Relaxed structures from a DFT study of N on Si's site at the Si core of the Lomer edge dislocation in SiC (F-43m)

They can include metastable forms and reference structures, such as a clean host or a free molecule. Learned potentials proposed many of the starting structures, and made any amorphous part.

The defect in the dipole's cell (C280NSi279, charge +1), relaxed in r2SCAN:
560
Lattice="15.3561 -15.482 -1.5404 15.3562 15.482 1.5401 0 0 12.3218" pbc="T T T"
Si 7.001 -0.978 -0.073
Si 15.293 -13.828 0.001
C 13.905 -12.654 0
C 16.953 -12.734 -0.001
Si 18.838 -9.473 -0.01
Si 15.743 -9.403 -0.001
Si 12.732 -9.316 0.001
Si 9.726 -9.203 0.001
C 20.438 -8.38 -0.007
C 14.275 -8.265 0
C 17.322 -8.328 -0.008
C 8.186 -8.187 0.001
C 11.266 -8.2 0.001
Si 6.647 -5.155 0.001
Si 9.72 -5.149 0.001
Si 12.731 -5.065 -0.001
Si 15.735 -4.996 -0.001
Si 18.824 -4.96 -0.001
Si 21.965 -4.891 0
Si 25.114 -4.888 0.001
C 8.18 -4.16 0
C 5.171 -4.054 0.003
C 11.19 -4.045 -0.002
C 14.167 -3.908 0
C 17.219 -3.869 0
C 20.341 -3.802 0
C 26.738 -3.799 0.001
C 23.539 -3.703 0
Si 9.34 -0.998 -0.015
Si 4.082 -0.732 -0.01
Si 12.22 -0.675 0.001
Si 1.074 -0.608 0.005
Si 15.266 -0.587 0.001
Si 18.364 -0.521 0
Si 28.706 -0.526 0.001
Si 21.551 -0.369 0
Si 25.524 -0.37 0
C 15.053 -14.911 1.541
Si 14.063 -11.564 1.541
Si 17.112 -11.639 1.54
C 18.756 -10.577 1.538
C 15.657 -10.494 1.54
C 12.671 -10.371 1.541
Si 8.186 -7.175 1.542
Si 11.266 -7.178 1.542
Si 14.283 -7.195 1.54
Si 17.328 -7.208 1.537
Si 20.436 -7.222 1.538
Si 23.542 -7.219 1.54
C 6.64 -6.165 1.542
C 9.728 -6.162 1.542
C 12.773 -6.112 1.54
C 15.791 -6.092 1.538
C 18.87 -6.091 1.538
C 21.987 -6.051 1.539
Si 8.169 -3.131 1.519
Si 5.244 -3.001 1.532
Si 11.116 -2.998 1.534
Si 14.047 -2.824 1.541
Si 17.103 -2.767 1.541
Si 20.258 -2.675 1.54
Si 26.817 -2.674 1.541
Si 23.537 -2.546 1.541
C 6.745 -1.978 1.498
C 9.591 -2.014 1.524
C 3.902 -1.767 1.544
C 12.45 -1.755 1.54
C 15.472 -1.675 1.541
C 18.564 -1.619 1.541
C 28.511 -1.619 1.541
C 21.771 -1.487 1.54
C 25.305 -1.487 1.541
Si 10.171 1.438 1.535
Si 6.219 1.461 1.468
Si 3.017 1.581 1.542
Si 13.348 1.597 1.54
Si 16.43 1.66 1.54
Si 19.444 1.756 1.54
Si 27.637 1.755 1.54
Si 22.254 2.084 1.54
Si 24.829 2.084 1.54
C 8.198 2.405 1.517
C 4.761 2.642 1.543
C 11.616 2.661 1.539
C 14.777 2.759 1.54
C 17.823 2.831 1.541
C 20.703 3.049 1.541
C 26.381 3.05 1.54
C 23.542 3.322 1.54
Si 6.63 5.92 1.535
Si 12.918 6.045 1.544
Si 15.993 6.088 1.542
Si 18.999 6.166 1.541
Si 22.004 6.278 1.541
C 8.191 7.095 1.538
C 11.312 7.135 1.547
C 14.426 7.181 1.543
C 17.461 7.223 1.542
C 20.464 7.281 1.542
Si 18.99 10.408 1.543
Si 12.901 10.527 1.542
Si 15.987 10.484 1.543
C 14.504 11.614 1.542
C 17.551 11.565 1.545
Si 9.776 5.957 1.55
C 5.886 0.389 3.037
Si 15.299 -13.825 3.081
C 13.907 -12.654 3.081
C 16.958 -12.731 3.081
Si 18.824 -9.454 3.081
Si 15.74 -9.4 3.081
Si 12.729 -9.314 3.082
Si 9.724 -9.203 3.082
C 20.431 -8.371 3.081
C 14.271 -8.263 3.081
C 17.312 -8.317 3.081
C 8.186 -8.186 3.082
C 11.263 -8.197 3.083
Si 6.648 -5.144 3.078
Si 9.714 -5.136 3.075
Si 12.729 -5.063 3.079
Si 15.735 -4.997 3.081
Si 18.823 -4.962 3.081
Si 21.964 -4.892 3.081
Si 25.114 -4.888 3.081
C 8.173 -4.135 3.068
C 5.179 -4.037 3.076
C 11.189 -4.04 3.076
C 14.167 -3.909 3.081
C 17.219 -3.871 3.081
C 20.34 -3.803 3.081
C 26.74 -3.798 3.081
C 23.539 -3.703 3.081
Si 7.036 -1.014 3.069
Si 9.338 -1.02 3.078
Si 4.163 -0.675 3.075
Si 12.21 -0.675 3.081
Si 1.106 -0.591 3.082
Si 15.261 -0.587 3.081
Si 18.361 -0.521 3.081
Si 28.717 -0.522 3.081
Si 21.551 -0.369 3.081
Si 25.527 -0.37 3.081
C 10.489 0.385 3.079
C 2.782 0.509 3.081
C 13.588 0.515 3.08
C 16.673 0.573 3.081
C 19.765 0.669 3.081
C 27.317 0.67 3.081
C 22.723 1.066 3.08
C 24.358 1.066 3.081
Si 8.188 3.57 3.077
Si 4.902 3.752 3.083
Si 11.48 3.762 3.081
Si 14.618 3.851 3.081
Si 17.664 3.919 3.081
Si 20.611 4.101 3.081
Si 26.472 4.102 3.081
Si 23.542 4.288 3.081
C 6.595 4.766 3.079
C 9.783 4.776 3.079
C 12.98 4.923 3.081
C 16.074 4.996 3.081
C 19.058 5.112 3.081
C 22.014 5.273 3.081
C 25.07 5.274 3.081
Si 11.299 8.277 3.085
Si 14.407 8.288 3.084
Si 17.446 8.288 3.083
Si 20.461 8.301 3.082
C 9.739 9.436 3.081
C 12.863 9.405 3.084
C 15.942 9.398 3.084
C 18.955 9.369 3.084
Si 17.665 12.647 3.084
Si 14.615 12.713 3.083
C 16.243 13.799 3.085
C 15.053 -14.912 4.621
Si 14.063 -11.565 4.621
Si 17.112 -11.639 4.621
C 18.756 -10.577 4.623
C 15.657 -10.494 4.621
C 12.671 -10.371 4.621
Si 8.185 -7.17 4.621
Si 11.262 -7.171 4.621
Si 14.281 -7.194 4.621
Si 17.328 -7.208 4.624
Si 20.436 -7.222 4.624
Si 23.542 -7.219 4.621
C 6.642 -6.156 4.621
C 9.722 -6.148 4.621
C 12.771 -6.108 4.621
C 15.79 -6.092 4.623
C 18.87 -6.091 4.623
C 21.987 -6.051 4.622
Si 8.18 -3.146 4.621
Si 5.25 -3 4.621
Si 11.122 -3.003 4.621
Si 14.046 -2.823 4.621
Si 17.102 -2.766 4.621
Si 20.258 -2.675 4.621
Si 26.82 -2.673 4.621
Si 23.538 -2.546 4.621
C 6.763 -2.016 4.621
C 9.602 -2.029 4.621
C 12.451 -1.755 4.621
C 3.924 -1.75 4.621
C 15.471 -1.674 4.621
C 18.564 -1.618 4.621
C 28.518 -1.617 4.621
C 21.771 -1.487 4.621
C 25.308 -1.486 4.621
Si 6.231 1.446 4.621
Si 10.156 1.438 4.621
Si 3.033 1.592 4.621
Si 13.34 1.598 4.621
Si 16.426 1.66 4.621
Si 19.442 1.756 4.621
Si 27.639 1.756 4.621
Si 22.253 2.084 4.621
Si 24.829 2.084 4.621
C 8.186 2.403 4.621
C 4.77 2.647 4.621
C 11.606 2.658 4.621
C 14.772 2.758 4.621
C 17.82 2.83 4.621
C 20.702 3.048 4.621
C 26.381 3.049 4.621
C 23.542 3.321 4.621
Si 6.622 5.934 4.621
Si 9.755 5.937 4.621
Si 12.909 6.039 4.621
Si 15.989 6.087 4.622
Si 18.998 6.166 4.622
Si 22.003 6.278 4.622
C 8.186 7.097 4.621
C 11.3 7.123 4.621
C 14.421 7.177 4.622
C 17.459 7.222 4.622
C 20.464 7.282 4.622
Si 18.998 10.419 4.62
Si 12.905 10.53 4.622
Si 15.993 10.49 4.623
C 14.508 11.617 4.623
C 17.561 11.575 4.624
Si 15.293 -13.828 6.16
C 13.905 -12.654 6.161
C 16.953 -12.734 6.162
Si 18.838 -9.473 6.171
Si 15.743 -9.402 6.162
Si 12.73 -9.314 6.16
Si 9.725 -9.202 6.16
C 20.438 -8.38 6.169
C 14.273 -8.264 6.161
C 17.321 -8.328 6.169
C 8.186 -8.185 6.159
C 11.264 -8.197 6.159
Si 6.649 -5.144 6.164
Si 9.714 -5.136 6.167
Si 12.729 -5.062 6.163
Si 15.734 -4.995 6.162
Si 18.824 -4.96 6.162
Si 21.965 -4.891 6.161
Si 25.116 -4.888 6.16
C 8.173 -4.135 6.174
C 5.179 -4.037 6.165
C 11.189 -4.04 6.166
C 14.166 -3.908 6.161
C 17.219 -3.869 6.161
C 20.341 -3.802 6.161
C 26.741 -3.798 6.16
C 23.54 -3.703 6.161
Si 7.036 -1.014 6.173
Si 9.338 -1.02 6.163
Si 4.163 -0.675 6.167
Si 12.209 -0.675 6.161
Si 1.106 -0.591 6.16
Si 15.26 -0.586 6.161
Si 18.361 -0.521 6.161
Si 28.717 -0.522 6.161
Si 21.551 -0.369 6.161
Si 25.527 -0.37 6.161
C 5.886 0.389 6.205
C 10.489 0.385 6.163
C 2.782 0.508 6.161
C 13.588 0.515 6.161
C 16.673 0.573 6.161
C 19.765 0.669 6.161
C 27.317 0.67 6.161
C 22.723 1.066 6.161
C 24.358 1.066 6.161
Si 8.188 3.57 6.165
Si 4.902 3.752 6.159
Si 11.48 3.762 6.161
Si 14.618 3.851 6.161
Si 17.664 3.918 6.161
Si 20.611 4.1 6.161
Si 26.472 4.101 6.161
Si 23.542 4.287 6.161
C 6.595 4.766 6.163
C 9.783 4.776 6.163
C 12.98 4.922 6.161
C 16.074 4.995 6.161
C 19.058 5.111 6.161
C 22.014 5.272 6.161
C 25.07 5.273 6.161
Si 11.299 8.277 6.158
Si 14.408 8.289 6.16
Si 17.449 8.292 6.16
Si 20.464 8.305 6.161
C 9.74 9.436 6.161
C 12.864 9.405 6.159
C 15.944 9.4 6.16
C 18.959 9.376 6.161
Si 14.623 12.718 6.161
Si 17.682 12.661 6.161
C 16.256 13.807 6.161
C 15.035 -14.917 7.7
Si 14.063 -11.565 7.7
Si 17.11 -11.648 7.703
C 18.78 -10.619 7.727
C 15.661 -10.496 7.702
C 12.672 -10.371 7.7
Si 8.186 -7.175 7.7
Si 11.267 -7.178 7.7
Si 14.284 -7.195 7.702
Si 17.329 -7.206 7.704
Si 20.439 -7.221 7.704
Si 23.546 -7.219 7.701
C 6.641 -6.165 7.7
C 9.729 -6.162 7.7
C 12.774 -6.112 7.702
C 15.791 -6.091 7.702
C 18.871 -6.09 7.702
C 21.989 -6.051 7.702
Si 8.168 -3.131 7.723
Si 5.244 -3.001 7.71
Si 11.116 -2.998 7.708
Si 14.046 -2.823 7.701
Si 17.102 -2.766 7.701
Si 20.258 -2.675 7.701
Si 26.818 -2.675 7.7
Si 23.537 -2.545 7.701
C 6.744 -1.978 7.744
C 9.591 -2.014 7.718
C 3.902 -1.767 7.698
C 12.45 -1.754 7.702
C 15.472 -1.675 7.701
C 18.564 -1.618 7.701
C 28.512 -1.62 7.7
C 21.772 -1.487 7.701
C 25.306 -1.487 7.701
Si 10.171 1.437 7.707
Si 3.017 1.581 7.7
Si 13.348 1.597 7.702
Si 16.43 1.659 7.701
Si 19.444 1.756 7.701
Si 27.637 1.755 7.701
Si 22.254 2.084 7.701
Si 24.829 2.083 7.701
C 8.199 2.405 7.725
C 4.761 2.641 7.699
C 11.616 2.66 7.703
C 14.777 2.759 7.701
C 17.823 2.83 7.701
C 20.703 3.049 7.701
C 26.381 3.049 7.701
C 23.542 3.322 7.701
Si 6.63 5.92 7.707
Si 9.776 5.957 7.691
Si 12.918 6.044 7.697
Si 15.994 6.088 7.7
Si 19 6.167 7.7
Si 22.004 6.279 7.7
C 8.191 7.095 7.704
C 11.312 7.135 7.695
C 14.427 7.181 7.699
C 17.462 7.223 7.699
C 20.465 7.283 7.699
Si 18.998 10.419 7.702
Si 12.905 10.529 7.699
Si 15.994 10.49 7.699
C 14.508 11.616 7.699
C 17.561 11.575 7.698
Si 6.219 1.461 7.774
Si 15.272 -13.836 9.241
C 13.896 -12.653 9.241
C 16.925 -12.738 9.241
Si 18.838 -9.469 9.241
Si 15.745 -9.402 9.241
Si 12.732 -9.316 9.241
Si 9.726 -9.203 9.241
C 20.441 -8.38 9.241
C 14.275 -8.266 9.241
C 17.322 -8.325 9.241
C 8.187 -8.187 9.241
C 11.266 -8.2 9.241
Si 6.647 -5.155 9.241
Si 9.72 -5.149 9.241
Si 12.731 -5.065 9.242
Si 15.735 -4.995 9.241
Si 18.824 -4.96 9.241
Si 21.965 -4.891 9.241
Si 25.115 -4.888 9.241
C 8.18 -4.16 9.242
C 5.172 -4.054 9.239
C 11.191 -4.045 9.243
C 14.167 -3.908 9.241
C 17.22 -3.869 9.241
C 20.341 -3.801 9.241
C 26.739 -3.799 9.241
C 23.539 -3.703 9.241
Si 12.22 -0.674 9.241
Si 1.074 -0.608 9.237
Si 15.266 -0.587 9.241
Si 18.364 -0.521 9.241
Si 28.706 -0.526 9.24
Si 21.551 -0.369 9.241
Si 25.524 -0.37 9.241
C 10.514 0.39 9.248
C 2.738 0.486 9.237
C 13.601 0.514 9.242
C 16.679 0.573 9.241
C 19.768 0.669 9.241
C 27.31 0.669 9.241
C 22.723 1.067 9.241
C 24.357 1.066 9.241
Si 8.282 3.603 9.23
Si 4.931 3.683 9.249
Si 11.517 3.772 9.239
Si 14.634 3.853 9.241
Si 17.671 3.919 9.241
Si 20.614 4.101 9.241
Si 26.473 4.102 9.241
Si 23.543 4.288 9.241
C 9.834 4.816 9.227
C 13.002 4.933 9.238
C 16.084 4.998 9.24
C 19.062 5.113 9.241
C 22.016 5.274 9.241
C 25.071 5.274 9.241
Si 11.302 8.279 9.239
Si 14.409 8.289 9.239
Si 17.447 8.288 9.239
Si 20.462 8.301 9.24
C 9.742 9.437 9.241
C 12.865 9.405 9.24
C 15.943 9.399 9.238
C 18.955 9.37 9.239
Si 17.665 12.647 9.238
Si 14.615 12.713 9.239
C 16.243 13.799 9.237
Si 7.001 -0.978 9.315
Si 9.34 -0.998 9.257
Si 4.082 -0.732 9.252
C 6.623 4.732 9.26
C 5.773 0.432 9.459
C 15.035 -14.916 10.783
Si 14.063 -11.566 10.782
Si 17.111 -11.649 10.78
C 18.781 -10.619 10.756
C 15.662 -10.496 10.781
C 12.672 -10.371 10.782
Si 8.186 -7.177 10.782
Si 11.268 -7.179 10.782
Si 14.285 -7.196 10.781
Si 17.33 -7.206 10.779
Si 20.439 -7.221 10.779
Si 23.546 -7.219 10.781
C 6.64 -6.167 10.782
C 9.729 -6.163 10.782
C 12.775 -6.113 10.782
C 15.792 -6.091 10.781
C 18.872 -6.09 10.78
C 21.989 -6.051 10.781
Si 8.183 -3.166 10.782
Si 5.233 -3.029 10.782
Si 11.121 -3.001 10.782
Si 14.048 -2.824 10.782
Si 17.103 -2.766 10.782
Si 20.259 -2.675 10.782
Si 26.815 -2.676 10.782
Si 23.537 -2.545 10.782
C 6.755 -2.057 10.782
C 9.59 -2.024 10.782
C 3.883 -1.796 10.782
C 12.451 -1.755 10.782
C 15.473 -1.675 10.782
C 18.565 -1.618 10.782
C 28.508 -1.621 10.782
C 21.772 -1.487 10.782
C 25.304 -1.487 10.782
N 5.623 1.16 10.782
Si 2.936 1.537 10.782
Si 10.274 1.478 10.782
Si 13.382 1.604 10.782
Si 16.442 1.661 10.782
Si 19.449 1.756 10.782
Si 27.631 1.754 10.781
Si 22.255 2.084 10.782
Si 24.828 2.084 10.782
C 4.758 2.413 10.782
C 8.69 2.609 10.782
C 11.708 2.672 10.782
C 14.806 2.761 10.782
C 17.833 2.831 10.782
C 20.706 3.05 10.782
C 26.378 3.05 10.781
C 23.542 3.323 10.782
Si 6.636 5.921 10.782
Si 9.782 5.959 10.782
Si 12.923 6.045 10.782
Si 15.996 6.088 10.781
Si 19 6.166 10.781
Si 22.005 6.278 10.781
C 8.196 7.096 10.782
C 11.316 7.135 10.782
C 14.429 7.182 10.781
C 17.462 7.223 10.781
C 20.465 7.282 10.781
Si 18.991 10.408 10.779
Si 12.902 10.527 10.781
Si 15.987 10.484 10.779
C 14.504 11.614 10.78
C 17.552 11.565 10.777
C 5.773 0.432 12.105
C 10.514 0.39 12.316
C 2.738 0.486 12.327
C 13.601 0.514 12.321
C 16.679 0.573 12.322
C 19.768 0.669 12.322
C 27.309 0.669 12.322
C 22.723 1.067 12.322
C 24.357 1.067 12.322
Si 8.282 3.603 12.334
Si 4.932 3.683 12.314
Si 11.517 3.772 12.324
Si 14.633 3.853 12.322
Si 17.67 3.919 12.322
Si 20.614 4.101 12.322
Si 26.473 4.102 12.322
Si 23.543 4.288 12.322
C 6.624 4.732 12.303
C 9.834 4.816 12.336
C 13.002 4.933 12.325
C 16.084 4.998 12.323
C 19.062 5.113 12.322
C 22.016 5.274 12.322
C 25.071 5.274 12.322
Si 11.302 8.279 12.324
Si 14.408 8.288 12.323
Si 17.446 8.287 12.322
Si 20.46 8.299 12.322
C 9.741 9.437 12.322
C 12.864 9.405 12.323
C 15.942 9.398 12.323
C 18.954 9.369 12.322
Si 17.65 12.629 12.322
Si 14.608 12.709 12.322
C 16.237 13.795 12.322
